First-principles data

formula	case	method	remark	result
α-cristobalite SiO2(101) at 4.9 NH2/nm²	etch step (*O)3SiF + HCl(g) → (*O)2SiClF + *OH (HCl breaking the Si-O back bond), 1.63 nm² surface cell	r2SCAN+rVV10	a proton is already shared or passed in the adsorbed state; the surface is metastable, as it has a lower form	ZPE correction to Ea (adsorbed state → TS) 0.00 eV; ZPE correction to the reactant adsorption energy 0.12 eV
H-terminated Ge(110) (one H per surface Ge atom)	etch step (*Ge)(*GeH)GeF2 + H2O(g) → (*Ge)GeF2(OH) + *GeH2 (H2O breaking the Ge-Ge chain bond; once the site has reacted with 1 HF), 1.36 nm² surface cell	r2SCAN+rVV10	-	ZPE correction to Ea (adsorbed state → TS) -0.09 eV; ZPE correction to the transition-state energy relative to the separated reactants -0.02 eV; ZPE correction to the reactant adsorption energy 0.07 eV; ZPE correction to ΔE_rxn (product relative to separated reactants) 0.01 eV